Calculated properties

1. rhombohedral graphite (C) (space group R-3m), +1% uniaxial strain along [11-20]: r2SCAN+rVV10 total energy per atom referenced to zero strain 2.882 meV atom⁻¹, uniaxial stress (+ tensile, − compressive) 10.50 GPa
2. potassium zinc gallium selenide KZn2GaSe4 (space group I-4): DFT (r2SCAN) formation enthalpy -0.78 eV atom⁻¹
3. BiTeF (space group P3m1), uniaxial strain ∥ [11-20]: +1.6%, transverse dimensions constant: r2SCAN+D3(BJ)-ATM+SOC total energy per atom referenced to zero strain 1.820 meV atom⁻¹, uniaxial stress (+ tensile, − compressive) 1.425 GPa
4. K3ScCl6 (space group R-3): DFT (PBEsol) elastic stiffness c33 21.89 GPa, elastic stiffness c44 6.67 GPa, VRH Poisson's ratio 0.327, aggregate compressional wave velocity VP 3.519 km/s, polycrystalline shear wave velocity 1.784 km/s, θD from elastic constants 192.0 K